Formula, Theory, Shortest bond from adsorbate Br to surface Si [Å], Longest C-H bond length within the adsorbate [Å], C-Br bond length within the adsorbate [Å]
CH3Br adsorbed on Si-terminated t-MoSi2(112), rev-vdW-DF2, 2.88, 1.10, 1.97